compound; symmetry; case; theory; result
MnCr3Al4B4; Cm; -; TM; electronic density of states near the Fermi level (within about 0.4 eV) 0.567 states/eV per atom
YAu; -; (100) film, about 11 Å thick; DFT (LDA); electronic density of states near the Fermi level (within about 0.2 eV) 0.715 states/eV per atom
La2Pt5Zn5; Pmmm; neutral La vacancy (next to 10 Pt and 8 Zn), 24-atom cell, from the pure elements; DFT (r2SCAN); formation energy 4.8 eV
L10 PtMn; -; Ta-for-Mn substitution, site fraction 1/16; DFT (PBEsol); substitution energy -0.7 eV